| crystal | symmetry | functional | result |
|---|---|---|---|
| manganese iron arsenide Mn$_2$FeAs | #216 | PBEsol | calculated band gap 0.00 eV |
| K$_2$MnO$_8$SrV$_2$ | #164 | r2SCAN | highest spin magnetic moment among all atomic sites 4.459 μ_B |